Q: What does a collision-limit estimate on PBE0-D3(BJ) give for the gas-phase reaction CaBr2 → CaBr + Br (remark: not checked against measurements)?
A: The upper bound on log10(k∞/s⁻¹) at 200 °C is -30.0, the upper bound on log10(k∞/s⁻¹) at 300 °C is -21.9 and the upper bound on log10(k∞/s⁻¹) at 400 °C is -16.2.

Task: estimate the PBE0-D3(BJ) result for the gas-phase reaction Zr(NEtMe)4 → ZrH(NEtMe)3 + MeN=CHMe.
Answer: transition-state imaginary wavenumber (magnitude) 137 cm^-1, breaking C-H bond length in the transition state 2.072 Å, breaking Zr-N bond length in the transition state 2.494 Å and internuclear distance of the partially formed Zr-H bond in the activated complex 1.954 Å

Task: estimate the PBE0-D3(BJ)/SMD//B3LYP-D4 with 12 explicit outer waters result for the displacement of 3 H₂O from aqueous [Fe(H₂O)₆]³⁺ by one C₄H₅NO₄²⁻ ion to form [Fe(C₄H₅NO₄)(H₂O)₃]⁺ (ligand, in any protonation state: L-aspartate) (remark: the same calculation in ωB97M-V/SMD missed its lab check; the method's mean absolute error on like measurements is 2.2 log units).
Answer: base-10 logarithm of the binding constant K at 25 °C 17.3

Task: estimate the transition-state theory with Eckart tunneling on ωB97M-V//ωB97X-D3(BJ) result for the gas-phase abstraction Ru(CH3)Cp(CO)2 + H → Ru(CH2)Cp(CO)2 + H2 (remark: not checked against measurements).
Answer: base-10 logarithm of the high-pressure-limit probability of reaction per collision at 100 °C -5.4, base-10 logarithm of the high-pressure-limit probability of reaction per collision at 200 °C -4.8, base-10 logarithm of the high-pressure-limit probability of reaction per collision at 300 °C -4.3 and base-10 logarithm of the high-pressure-limit probability of reaction per collision at 400 °C -4.0

Task: estimate the PBEsol (partly with r²SCAN force constants) + T-matrix and Boltzmann transport result for a La substitutional on Zn in zinc oxide (charge state +1, free-carrier scattering neglected, defect concentration 1 × 10²⁰ cm⁻³) (remark: the same calculation in r2SCAN missed its lab check on dopants that give free carriers; the defect's scattering is probably a little low).
Answer: 300 K lattice thermal conductivity k_⊥c 24.5 W m⁻¹ K⁻¹ and lattice thermal conductivity along the c axis at 300 K 27.0 W m⁻¹ K⁻¹

Task: estimate the r²SCAN-D4//ωB97X-D3(BJ) result for dissociative electron attachment to gas-phase HCOOH yielding H⁻ and HOCO (parent molecule: formic acid) (remark: not checked against measurements).
Answer: thermochemical onset at 0 K 3.39 eV

Q: What does r²SCAN+rVV10 give for tricarbonyl(trimethylenemethane)ruthenium adsorbed on amorphous Si3N4 with 4.3 F and 4.3 NH per nm² (1.16 nm² cell) (remark: one patch of a glass that a learned potential made; the slab has a lower form)?
A: The shortest distance from the molecule's O to the surface's H is 2.23 Å and the Bader charge of the adsorbate is 0.02 e.

Task: estimate the HSE06 on r²SCAN+rVV10 geometries result for monoclinic (P21/c) HfO2 with Al on 6.25% of the cation sites, Ce on 3.12% of the cation sites and compensating vacancies on 1.56% of the O sites (stress-free, one quasi-random Hf29Al2CeO63 cell) (remark: not checked against measurements).
Answer: calculated electronic band gap (counting any defect levels) 3.93 eV

Task: estimate the r²SCAN ΔSCF result for an O atom (neighbours Ga at 1.87 Å (which has 4 O), Zn at 1.96 Å (4 O), Zn at 1.99 Å (4 O), Zn at 2.12 Å (4 O); 3.94 Å from the defect) at an O vacancy (charge +2; the missing O was bonded to 2 In and 2 Zn; nearest metals In at 2.0 Å, Zn at 2.4 Å, In at 2.5 Å, Zn at 3.2 Å and Zn at 3.3 Å) in amorphous phase of In-Ga-Zn-O with 1:1:2 cation stoichiometry (remark: not checked against measurements; a learned potential made the glass; includes a lasting rearrangement of the glass; without the cell's charged background, about 0.2 eV higher per unit of positive charge).
Answer: O 1s XPS binding energy shift vs. the mean over O atoms in the defect-free film 0.83 eV

Q: What does r²SCAN+rVV10 give for MoOCl4 adsorbed on Cu₂O(100) slab with 5.6 bridge-bonded OH per nm² (native Cu oxide model) (slab cell with a surface area of 1.43 nm²) (remark: an electron probably moves on adsorption)?
A: The change in the surface-normal dipole moment per cell on adsorption, positive if its positive end is on the vacuum side is -1.05 e Å, the zero-point vibrational energy correction to E_ads is 0.01 eV and the adsorption entropy ΔS_ads at 250 °C and 1 bar, harmonic approximation is -175 J/(mol K).

Task: estimate the HSE06 ΔSCF result for a Si atom (bonded to 4 Si at 2.31 to 2.47 Å; 0.0 Å from the defect's centre; 0.5 Å into the Si from the Si/SiO2 interface at the channel's upper face) at a Si dangling bond (backed by three Si) (charge -1; 0.5 Å into the Si from the Si/SiO2 interface at the channel's upper face) in a stack of HfO2/nitrided SiO2 on Si(001) (remark: atoms' shifts narrowly missed their lab check; one small model of the interface; the frozen core made Si's shifts 12% too large in test molecules).
Answer: Si 2p BE shift (zero at the mean line inside defect-free Si) -0.95 eV

Task: estimate the HSE06 on r²SCAN+rVV10 geometries result for AlN:Cr (25 cat%), layered hexagonal structure with the layers fixed flat (no applied stress, one SQS realization with cell contents Al₃₆Cr₁₂N₄₈) (remark: not checked against measurements; a structure has almost no gap, so the k-mesh may be too coarse; an electronic state is unsure).
Answer: energy relative to the wurtzite phase 31.5 meV per formula unit

Task: estimate the optB88-vdW//rev-vdW-DF2 result for C₆H₆ adsorbed on the Ru(10-15) surface (remark: the same calculation in rev-vdW-DF2 missed its lab check on binding energies).
Answer: harmonic ΔG_ads at 200 °C, 10 Pa -1.18 eV, harmonic ΔG_ads at 300 °C, 10 Pa -0.93 eV and harmonic ΔG_ads at 400 °C, 10 Pa -0.68 eV

Q: What does harmonic transition-state theory on rev-vdW-DF2 give for HfCl₃* dissociation to HfCl₂* + Cl* over Si-terminated HfSi(210) (lattice constants b < c < a) (remark: this method missed its lab check on barriers)?
A: The log10 of the rate constant of the forward reaction in s⁻¹ at 200 °C is 3.6, the log10 of the rate constant of the forward reaction in s⁻¹ at 300 °C is 5.1, the log10 of the rate constant of the forward reaction in s⁻¹ at 400 °C is 6.2 and the log10 of the backward rate constant in site⁻¹ s⁻¹ at 300 °C and unit coverages is 10.0.

Task: estimate the HSE06-D3(BJ)//r²SCAN+rVV10 result for the reaction BH3(g) + H* → BH2* + H2(g) (exchange with a surface group; the two bonds swap partners) at a surface Si atom on H-covered Si(001)-2×1, with one P atom just under the site (2.36 nm² cell) (remark: not checked against measurements; a higher saddle may lie on the way; a state may be no true minimum; its electronic state is in doubt; the saddle covers only a later part of the step).
Answer: reverse activation energy from the adsorbed products 0.10 eV

Task: estimate the r2SCAN meta-GGA result for a Ga atom (bonded to 5 O and 1 H; to 6 O without the defect; 1.98 Å from the defect) at an O vacancy holding one H (charge -1; as H on metal; the missing O was bonded to 3 In and 1 Ga; nearest metals Ga at 2.0 Å, In at 2.3 Å, In at 2.3 Å, In at 2.8 Å and Zn at 3.5 Å) in amorphous phase of In-Ga-Zn-O with 3:2:1 cation stoichiometry (remark: not checked against measurements; a learned potential made the glass; it may ionize in a larger cell; metals trap two of the electrons, and in HSE06 such forms are almost never as stable as charge +1; includes a lasting rearrangement of the glass; without the cell's charged background, about 0.2 eV higher per unit of positive charge; with the core hole its sign may differ).
Answer: ΔE_B(Ga 1s, initial state) with respect to the pristine-film Ga average -0.08 eV and initial-state Ga 1s core-level binding energy shift relative to the same atom in the defect-free structure 0.19 eV